Computed values

Calculations on orthorhombic NaCa2InF8 in Pmmm, #47 with r2SCAN yield a cell volume per atom of 13 A^3/atom.
With r2SCAN, we obtain for tetragonal PdPt9Sb2 in P4/mmm, #123 an imaginary dielectric function ε2 (interband only) at 0.5 eV of 57, an imaginary dielectric function ε2 (interband only) at 0.75 eV of 48, an imaginary dielectric function ε2 (interband only) at 1 eV of 59, an imaginary dielectric function ε2 (interband only) at 1.25 eV of 62, an imaginary dielectric function ε2 (interband only) at 1.5 eV of 51 and an imaginary dielectric function ε2 (interband only) at 2 eV of 27.
With r2SCAN, we obtain for rhombohedral CaMg2WO6 in R3, #146 an elastic constant C11 of 246 GPa, an elastic constant C12 of 104 GPa, an elastic constant C13 of 72.5 GPa, an elastic constant C33 of 224 GPa, an elastic constant C44 of 63.1 GPa and an elastic constant C14 of 7.6 GPa.
Calculations on Ba2(H2PO3)2(C2O4) in C2/c with r2SCAN+rVV10 yield a computed electronic band gap of 4.1 eV.
With r2SCAN, we obtain for orthorhombic W2Ir5Pd in Amm2, #38 a g(EF) of 0.56 per eV per atom.
Calculations on α-BaZr(PO4)2 in C2/m, #12 with r2SCAN yield a main component Vzz of the EFG tensor at Ba of -7.56 ×10²¹ V/m², a (Vxx − Vyy)/Vzz at the Ba site of 0.24, a Ba NQCC (absolute value) of 43.1 MHz, a highest zero-field quadrupole resonance frequency of the Ba nuclei of 21.8 MHz, a main component Vzz of the EFG tensor at Zr of -7.13 ×10²¹ V/m² and a (Vxx − Vyy)/Vzz at the Zr site of 0.37.
Calculations on tetragonal RbBrCl in I4/mmm, #139 with r2SCAN+rVV10 yield a mean Rb Bader volume of 28.0 Å³, a mean Br Bader volume of 39.0 Å³ and a mean Cl Bader volume of 33.9 Å³.
With r2SCAN+rVV10, we obtain for monoclinic MnPdTe4 in C2/m, #12 a g(EF) of 0.39 per eV per atom.